Zn2Ge3O8 (P4332) was studied in DFT (r2SCAN), where its depth of the hole polaron level equals 1.82 eV and its hole self-trapping energy equals 0.67 eV. Within DFT (PBEsol), Re2B3 (P-3m1) is found to have a shear modulus of 271 GPa and a Young's modulus of 650 GPa. Within DFT (r2SCAN), orthorhombic Mn2SnN3 (Cmc2_1) is found to have an E_form of -0.20 eV/atom. Tl3ZnCl5 (I4/mcm) was studied in r2SCAN+rVV10, where its shear modulus equals 11 GPa and its Young's modulus equals 29 GPa. orthorhombic KCuHfS3 (Cmcm) was studied in hybrid DFT (HSE06), where its V/N equals 21.6 Å^3/atom. tetragonal Ca2Ru2Al2B (P4/mmm) was studied in DFT (r2SCAN), where its net magnetic moment μ equals 0.00 μB/atom. tetragonal Cs2Ba3W3Re2O20 (I4_1/a) was studied in DFT (r2SCAN), where its area-averaged γ of the equilibrium crystal shape (ECS) equals 0.24 J/m^2, its proportion of the equilibrium particle surface occupied by the dominant facet type equals 56 %, its degree of flatness of the equilibrium particle shape equals 3.06, its degree of elongation of the equilibrium particle shape equals 1, its sphericity (Wulff construction) equals 0.76 and its formation energy ΔEf for a 5 nm crystallite equals -2.486 eV/atom. Within DFT (r2SCAN), Ir3PtZnGa3 (P4mm) is found to have a net magnetic moment μ of 0.00 μB/atom. Within DFT (r2SCAN), orthorhombic Hf4SiN2 (Cmcm) is found to have a K0 of 201 GPa. tetragonal Al12C5S8 (512) (I-4) was studied in r2SCAN+rVV10, where its surface formation energy equals 1.56 J/m^2. Within r2SCAN+rVV10, triclinic Sc2HfGe4Se9 (P-1) is found to have a density ρ of 5.49 g/cm3, a decomposition energy (negative if stable) of 69 meV per atom and an energy of cohesion of 4.44 eV/atom. rhombohedral BaGdO2 (01-12) (R-3m) was studied in DFT (r2SCAN), where its work function equals 2.67 eV. Within BEEF-vdW, on RPBE's structures, cubic Ti7MoN8 (100) (Fm-3m) is found to have a BEEF-vdW chlorine adsorption energy E_ads of -1.64 eV. LaIr2Si2 (I4/mmm) was studied in DFT (r2SCAN), where its E_form equals -1.12 eV/atom. Within DFT (PBEsol), orthorhombic Na3Ca2NbO6 (Fddd) is found to have a V/N of 12.6 Å^3/atom. monoclinic Gd2Pd2O7 (P2_1) was studied in DFT (r2SCAN), where its K0 equals 168 GPa. BiAlS3 (C2/m) was studied in hybrid DFT (HSE06), where its calculated electronic band gap equals 1.94 eV. orthorhombic Zr36Ni11N12Po (Pmm2) was studied in DFT (r2SCAN), where its E_form equals -1.03 eV/atom. tetragonal ScCo2P2 (I4/mmm) was studied in DFT (r2SCAN), where its K0 equals 177 GPa. Within r2SCAN+rVV10, tetragonal AgInHfS4 (P4_122) is found to have a net magnetic moment μ of 0.00 μB/atom. Within r2SCAN+rVV10, tetragonal KNdCl4 (102) (P4/mmm) is found to have a surface formation energy of 0.28 J/m^2. Within DFT (r2SCAN), orthorhombic BaMgH3Br (110) (Pnma) is found to have a surface formation energy of 0.36 J/m^2. Lu17Ga18HfO53N (P3m1) was studied in DFT (r2SCAN), where its density ρ equals 8.20 g/cm3, its decomposition energy (negative if stable) equals 26 meV per atom and its energy of cohesion equals 6.09 eV/atom. Within r2SCAN+rVV10, monoclinic Nb2PdSe6 (P2_1/c) is found to have a net magnetic moment μ of 0.00 μB/atom. Within DFT (r2SCAN), tetragonal MgZnSi2P4 (102) (I-4) is found to have a surface formation energy of 0.94 J/m^2. Within r2SCAN+U, scaled to measurement, hexagonal MgSe (P6_3/mmc) is found to have a Mn²⁺ emission energy (r2SCAN+U) of 1.82 eV. monoclinic Ba2Si2Se (C2/c) was studied in DFT (r2SCAN), where its V/N equals 36.2 Å^3/atom. Within r2SCAN+D4, with faces that a learned potential relaxed and DFT didn't, trigonal Bi7Te5 (P-3m1) is found to have an energy of formation of a 5 nm nanocrystal based on surface slabs optimised with an ML potential instead of DFT of -0.059 eV/atom. rhombohedral ZnSiF6 (01-12) (R-3) was studied in r2SCAN+rVV10, where its semi-local DFT ionization potential (IP) equals 10.54 eV and its semilocal EA equals 3.72 eV. cubic Pt9As8 (Fm-3m) was studied in r2SCAN+rVV10, where its E_form equals -0.31 eV/atom. Li3YN2 (Ia-3) was studied in hybrid DFT (HSE06), where its net magnetic moment μ equals 0.00 μB/atom. Within DFT (r2SCAN), orthorhombic Ca2PtSi (Cmcm) is found to have an E_form of -0.84 eV/atom.